Calculated properties

ordered AlSb₀.₅As₀.₅ (P4̄m2), Siᵢ defect, an ordered alloy; r2SCAN+rVV10 with HSE06 band edges (remark: a further charge may be stable; a lower state may be missing); highest stable charge 2 e; lowest stable charge 0.00 e
ordered Mg₀.₅Zn₀.₅O (Pmc2₁), K_Mg defect, an ordered alloy; DD-RSH-CAM (remark: a further charge may be stable; this method missed its lab check); highest stable charge 1 e; lowest stable charge -1 e
2H-MoSe₂ (P6₃/mmc), Er_Mo defect; HSE06 hybrid DFT (remark: not checked against measurements); highest stable charge 0.00 e
Zn4SeS3 (P-43m), interstitial As, an ordered alloy; HSE06 hybrid DFT (remark: a lower state may be missing; the guest may have taken a host atom's site; this method missed its lab check); highest stable charge 3 e
bixbyite Y₂O₃, Ca_Y defect, on the 8a site with 6 O neighbours at a mean 2.28 Å; HSE06 hybrid DFT (remark: not checked against measurements); highest stable charge 1 e
InAlP2 (P-4m2), O on P's site; DD-RSH-CAM (remark: this method missed its lab check); highest stable charge 1 e; lowest stable charge -1 e
Zn2SnO4 (P4122), Al on Sn's site; r2SCAN with HSE06 band edges (remark: the carriers may be the host's own; a charge may not be stable; this method missed its lab check); highest stable charge 1 e
PbZrO3 (Pbam), interstitial Co; r2SCAN with HSE06 band edges (remark: a lower state may be missing; a further charge may be stable); highest stable charge 5 e